Computed values

r²SCAN gives Al8Cu4Hf [I4/mmm] a resistivity–mean free path product along the worst axis of 18.1 ×10⁻¹⁶ Ω m².

r²SCAN predicts that Sc2MgRu [P4/mmm] has a resistivity–mean free path product along the worst axis of 28.5 ×10⁻¹⁶ Ω m².